When Ga substituting for Al (4-fold site) in ScNiAl4 [P21/m] (1 in 16) is calculated with r2SCAN meta-GGA, the D(E) averaged from about 0.4 eV below to about 0.4 eV above EF is 0.300 states/eV per atom. We ran TM on a neutral Hf self-interstitial (Hf_i) in Hf2Zr2SSe7 [P3m1, no. 156] (48-atom supercell, elemental reference states) (remark: doubtful: it includes the strain energy of another functional's geometry) and found that its energy of formation is -0.94 eV. We ran r2SCAN-L on Te on the Se site (Te_Se) (site 3 of 6) in HfPt4S4Se6 [Cm, no. 8] (sublattice concentration 1/12) and found that its calculated largest gap near EF is 0.481 eV and its calculated HOMO-LUMO energy gap ΔEHL is 0.481 eV. We ran r2SCAN meta-GGA on a neutral Sn vacancy (V_Sn) (site 1 of 3) in Mg6Sn5Bi [C2/m, no. 12] (periodic cell with 24 atoms) and found that its D(E) averaged from about 0.4 eV below to about 0.4 eV above EF is 0.385 states/eV per atom. We ran optB86b-vdW on a (001)-oriented surface of SrSeO4 (strontium selenate) [I41/a, no. 88] (film thickness 12.1 Å) (remark: doubtful: it includes the strain energy of another functional's geometry) and found that its surface energy γ is 0.59 J/m^2. When RbCuF3 (rubidium copper trifluoride) [P4/mbm, no. 127] is calculated with r2SCAN+D4+SOC, the D(E) averaged from about 0.4 eV below to about 0.4 eV above EF is 0.290 states/eV per atom. When Lu substituting for Ru in RuB2 [Pmmn] (1 in 8) is calculated with TM, the D(E) averaged from about 0.4 eV below to about 0.4 eV above EF is 0.284 states/eV per atom. When the (10-10) Ru5Ir surface [P-62m, no. 189] (film thickness 12.1 Å) is calculated with DFT (PBEsol), the surface energy γ is 3.91 J/m^2.